| Crystal | Space group | Functional | Energy of mixing from SrPdSb and SrPdAs in the P63/mmc structure [meV/atom] |
|---|---|---|---|
| Sr4Pd4SbAs3 | #44 | r2SCAN+rVV10 | 7.464 |